Simulation summary

amorphous oxide with a metal composition of In:Ga:Zn = 5:1:3, O atom (bonded to 1 In, 1 Ga and 2 Zn at 1.84 to 2.12 Å), defect-free, quenched sample 4 by r2SCAN with semicore states (remark: such values missed their lab check; a learned potential made the glass) => nuclear quadrupole coupling constant C_Q of ¹⁷O -2.50 MHz
association complex formed by WO2Cl2 and Al(CH3)3 in the gas phase before they exchange ligands to yield WO2(CH3)Cl and Al(CH3)2Cl, singlet by PBE0-D3(BJ)//ωB97X-D3(BJ) (remark: not checked against measurements) => enthalpy relative to the separated reactants at 298 K -63.7 kJ/mol
additional palladium atom in the amorphous TiN matrix, relaxed from the largest voids, mean over sites by PBEsol on r2SCAN geometries (remark: not checked against measurements; a learned potential made the glass; the glass settled further at some sites) => solution energy with bulk palladium as the reference state -0.16 eV
the reaction TiF4* + SiH3* → TiF3* + SiH3F* on Si-terminated C49-TiSi2(021) (axes a < c < b) by rev-vdW-DF2 (remark: this method missed its lab check; only an estimate, as no saddle converged; further bonds break past the saddle) => activation barrier with respect to the separately adsorbed reactants 0.55 eV
amorphous organosilicate dielectric (SiCOH) with a CH2 bridge fraction of 0.25 (model composition Si32C16O48H32), reaction Si-C + HCl → Si-Cl + H-C of one molecule with one Si-C bond, at one 1.87 Å bond picked for a low transition state, with the attacked Si bonded to 2 O and 2 C, and the leaving C to 2 H and 2 Si at angles of 108°, 108° and 120° to the bond, with the molecule beside it, before it reacts by r2SCAN+rVV10 (remark: the glass is a bond-switching model) => Si–C distance (attacked atom to leaving atom) 1.87 Å, d(Si–Cl) between the attacked atom and the Cl from the molecule 4.11 Å, r(Cl_mol···H_transferred) 1.34 Å, interatomic distance between the departing C and the migrating H 4.47 Å
cubic Nb (Im-3m), freestanding [100]-oriented nanowire, 0.65 nm in diameter,, 6 atoms per repeat by r2SCAN (remark: not checked against measurements; magnetic here, unlike the bulk, perhaps spuriously) => formation energy per atom relative to the parent bulk crystal at 0 K 1.615 eV/atom, effective surface energy γ_eff at 0 K (excess energy per nominal area) 2.29 J/m2
NH2/NH-terminated amorphous Si3N4 (4.3 NH2/nm², 4.3 NH/nm²), tetrakis(dimethylamido)hafnium adsorbed on a full inhibitor layer of acetic acid (bound by AcOH + NH2* → C2H3O2* + NH3; 4.3 per nm²), 1.16 nm² cell, gas at 10 Pa by transition-state theory on r2SCAN+rVV10 (remark: not checked against measurements; one patch of a glass that a learned potential made; the slab has a lower form; with estimated vibrations) => log10 θ_mol,eq (fractional, non-reactive) at 250 °C -7.7
an adlayer of AlCl on Ir(111), 1.03 nm² cell by rev-vdW-DF2 (remark: not checked against measurements) => average chemisorption or physisorption energy per adsorbate at 1.0 per nm², negative if bound -3.56 eV, average chemisorption or physisorption energy per adsorbate at 7.8 per nm², negative if bound -3.71 eV, average chemisorption or physisorption energy per adsorbate at 8.7 per nm², negative if bound -3.53 eV, average chemisorption or physisorption energy per adsorbate at 9.7 per nm², negative if bound -3.42 eV, average chemisorption or physisorption energy per adsorbate at 10.7 per nm², negative if bound -3.24 eV
Cl-covered Ge(111), reaction SiH4(g) + Cl* → H* + SiH3Cl(g) (exchange with a surface group; the two bonds swap partners) at a surface Ge atom, 1.25 nm² cell by rev-vdW-DF2//r2SCAN+rVV10 (remark: not checked against measurements) => energy of adsorption before reaction, with negative values for bound states -0.13 eV, reaction energy from separated reactants to separated products -0.20 eV, E(adsorbed products) − E(separated reactants), before desorption -0.42 eV, desorption energy E_des (gaseous product) 0.22 eV
amorphous InGaZnO4, O atom (bonded to 3 In; 3.30 Å from the defect) at an O vacancy (charge 0; the missing O was bonded to 3 In and 1 Zn; nearest metals Zn at 1.6 Å, In at 1.6 Å, In at 2.3 Å, In at 2.5 Å and Ga at 3.6 Å) by r2SCAN (remark: not checked against measurements; a learned potential made the glass; with the core hole its sign may differ) => O 1s XPS binding energy shift (initial-state approximation) referenced to the mean of all O sites in the defect-free film -0.68 eV, initial-state O 1s core-level shift (CLS) from the same atom's binding energy in the pristine structure 0.04 eV
zinc-blende Ge0.5Si0.5 (F-43m), point defect Ru_i by r2SCAN (remark: the spin is unsure; a lower state may be missing) => unpaired-electron count n_unp at a net charge of +1 1, unpaired-electron count n_unp at a net charge of 0 2, μ_Ru in the PAW sphere at defect charge state q = +1 0.83 μ_B, μ_Ru in the PAW sphere at defect charge state q = 0 1.23 μ_B
gas-phase dissociative ionization e⁻ + ScMe3 → ScMe2⁺ + CH3 + 2 e⁻ by PBE0-D3(BJ)//ωB97X-D3(BJ) (remark: not checked against measurements) => reaction threshold energy from thermochemistry at 0 K 8.81 eV
dissociative electron ionisation of an isolated InF(NH2)2 molecule into InF(NH2)⁺, neutral NH2 and 2 outgoing electrons by CCSD(T)//ωB97X-D3(BJ) (remark: not checked against measurements) => reaction threshold energy from thermochemistry at 0 K 10.79 eV
MgO(111) hydroxylated to 13.1 bridging OH per nm², reaction O-H* + HfCl4 → O-HfCl3* + HCl (first ligand exchange), 0.91 nm² cell by ωB97M-V//r2SCAN+rVV10 (remark: not checked against measurements) => energy of adsorption before reaction, with negative values for bound states -2.65 eV, reaction energy from separated reactants to separated products -2.19 eV, E(adsorbed products) − E(separated reactants), before desorption -2.61 eV, desorption energy E_des (gaseous product) 0.42 eV
C at the Cu(111)/TiN(111) coincidence interface with Ti-terminated TiN, one solute atom per 0.66 nm², matched at 4:3 surface cells, rotated by 30°, TiN strained by -2.4% and -2.4% by r2SCAN (remark: this method missed its lab check; an idealized interface, with no sites tried inside the TiN; the conductor would break within itself first) => change in ideal work of separation per segregant atom, Rice-Wang thermodynamic model, segregant on the TiN fracture surface (negative if embrittling) -0.17 eV, ΔW_sep (solute on the TiN fracture surface) -0.04 J/m2
gas-phase dissociation GeMe3(NCO) → GeMe2(NCO) + CH3 by PBE0-D3(BJ)//ωB97X-D3(BJ) (remark: not checked against measurements) => 0 K bond dissociation energy 3.32 eV
Mg-doped wurtzite ZnO with Mg on 33.3% of cation sites, stress-free, one quasi-random Zn32Mg16O48 cell, uniform polarization reversal through the layered hexagonal structure by HSE06 on r2SCAN+rVV10 geometries (remark: not checked against measurements) => polarisation switching barrier 70.0 meV per formula unit
hexagonal Zr (P6_3/mmc), I1 stacking fault on (0001), under 2% compressive biaxial strain in the plane by r2SCAN (remark: not checked against measurements) => fault energy per unit area 175 mJ/m²
bare Ru(0001), reaction C2F3O2* → CF3* + CO2 at a full inhibitor layer of CF3COOH (bound by CF3COOH → C2O2F3* + ½ H2; 6.3 per nm²), 1.57 nm² cell by transition-state theory on optB88-vdW//r2SCAN+rVV10 (remark: r2SCAN+rVV10 missed its lab check on layers' densities and losses; faster ways of decomposing weren't searched; other bonds change too; the loss may only thin the layer; with estimated vibrations) => log10 of the net rate per site in s⁻¹ at 150 °C, for this reaction in the absence of competing ones -11.5, log10 of the net rate per site in s⁻¹ at 250 °C, for this reaction in the absence of competing ones -6.8, log10 of the net rate per site in s⁻¹ at 350 °C, for this reaction in the absence of competing ones -3.6, log10 of the net rate per site in s⁻¹ at 450 °C, for this reaction in the absence of competing ones -1.3
clean tungsten (110) surface, reaction HfI4 → HfI3* + I* at a full inhibitor layer of trimethoxy(propyl)silane (bound by Si(nPr)(OMe)3 → SiC5H13O2* + CH2O* + ½ H2; 2.0 per nm²), less one molecule per cell,, 1.48 nm² cell by r2SCAN+rVV10 (remark: not checked against measurements; the reference layer relaxed to a lower form) => TS energy relative to separated reactants -4.29 eV, ΔE‡ (from the adsorbed state) 0.35 eV, inhibitor-induced shift in transition-state energy (inhibited minus uninhibited surface, each at its best site) 0.91 eV, ΔE, separated reactants → adsorbed products -4.29 eV
gaseous ScCl(OiPr), name: chloro(isopropoxo)scandium by ωB97M-V//ωB97X-D3(BJ) (remark: not checked against measurements) => AEA 1.02 eV
Cu (Fm-3m), cleavage through a sheet of Pb on Cu sites in the (111) plane, 4.52 Pb per nm² or 1 per 4 primitive cells of the plane, neutral cell, cut between atomic planes 2.06 Å apart by PBEsol on rescaled r2SCAN geometries (remark: the same calculation in r2SCAN missed its lab check) => change in relaxed cleavage energy per lead atom (energy of segregation from the crystal to the cleaved surface, negative means embrittlement) -2.46 eV, relative shift of the relaxed separation work from the pure-crystal value -54.6 %
product complex for Al(CH3)3 + Si(NH2)(OSiH3)3 → Al(CH3)2(NH2) + Si(CH3)(OSiH3)3 in the gas phase, singlet; second reactant: a molecular model of an amino group on oxide; surface modeled: silicon oxynitride by PW6B95-D3(BJ)//ωB97X-D3(BJ) (remark: not checked against measurements) => enthalpy relative to the separated reactants at 298 K -131.5 kJ/mol
gaseous Sc(SH), name: (sulfanyl)scandium by CCSD(T)//ωB97X-D3(BJ) (remark: not checked against measurements) => vertical detachment energy (VDE) of the anion 1.35 eV
C2H6 on Al-terminated RuAl(100) by detailed balance with unit sticking on rev-vdW-DF2 (remark: this method missed its lab check on binding energies) => desorption rate constant at 200 °C, log10(k/s⁻¹) 11.9, desorption rate constant at 300 °C, log10(k/s⁻¹) 12.1, desorption rate constant at 400 °C, log10(k/s⁻¹) 12.2
gaseous Pd(O2CH)⁻, singlet, rearranged, anion of: (formato)palladium by ωB97X-D3(BJ) => shortest palladium–oxygen distance 2.159 Å
gas-phase reaction PH2(NHtBu) → PH + tBuNH2 by CCSD(T)//PBE0-D3(BJ) (remark: not checked against measurements; the products need a change of spin) => HTS − H_reactants at 298 K, single step 226.3 kJ/mol
hexagonal SiC (P6_3mc), Al_Si at an a-type edge threading dislocation, 4H polytype, Burgers vector 1/3⟨11-20⟩, line along [0001], glide plane (1-100), lowest core structure found, one defect per 10.1 Å of line by dielectric-dependent r2SCAN hybrid on r2SCAN geometries (remark: the same calculation in r2SCAN missed its lab check in Si; may not be converged with the cell's size; a better reconstructed core would probably bind less) => binding energy to the dislocation in charge state -1 (positive = attractive) 1.24 eV
layered hexagonal (held flat) GaN with La on 33.3% of the cation sites, clamped to the wurtzite phase's (0001) plane at +1% biaxial strain, one quasi-random Ga32La16N48 cell by HSE06 on r2SCAN+rVV10 geometries (remark: not checked against measurements) => relative energy (wurtzite film = 0) 285.5 meV per formula unit
single gas-phase pair of neutral F and Xe atoms, lowest electronic state found, relative to the separate atoms by scalar-relativistic ωB97M-V (remark: not checked against measurements) => interaction energy ΔE_int at 0.2 Å 8770.5 eV, interaction energy ΔE_int at 0.25 Å 5403.4 eV, interaction energy ΔE_int at 0.3 Å 3577.1 eV, interaction energy ΔE_int at 0.35 Å 2497.0 eV, interaction energy ΔE_int at 0.4 Å 1787.1 eV, interaction energy ΔE_int at 0.45 Å 1293.4 eV
Ruddlesden-Popper Sr2TiO4 with 1 Sr replaced by Ba per 4 formula units, stress-free, space group P4mm, the ideal Ruddlesden-Popper cell's axes a ≤ b, single domain at 0 K and fixed strain by LDA (remark: the same calculation in r2SCAN+rVV10 missed its lab check) => dielectric constant along b between fields of ±1 MV/cm 76.3, ΔPb from 0 to 1 MV/cm (E ∥ b) 6.67 μC cm⁻², ESD at 1 MV/cm along b 3.23 J/cm³
YRe4Si2 (P42/mnm), r2SCAN structure by r2SCAN + Boltzmann transport with a constant mean free path (remark: this method missed its lab check; the bands' parts of the mean Hall coefficient nearly cancel, so unequal scattering could change even its sign; so anisotropic that a polycrystal's value can lie far from the mean) => 295 K ordinary Hall coeff. (low field, B along a, − for electrons, + for holes) 0.482 ×10⁻¹⁰ m³/C, normal Hall coefficient at 295 K in a weak magnetic field parallel to c (negative for n-type conduction) 0.813 ×10⁻¹⁰ m³/C, directionally averaged low-field Hall coefficient R0 at T = 295 K 0.592 ×10⁻¹⁰ m³/C